First-principles data

At the r2SCAN level, a (010)-cut slab of Ru$_3$Ga$_2$Al (about 13 Å thick ({110} on the underlying cubic axes), with Si for the outermost Ga) shows a computed band gap of 0.00 eV.
According to r2SCAN, Ti$_5$IrGa$_2$ [I4/mmm] has a density of states within about 0.4 eV of the Fermi level of 0.776 states/eV per atom.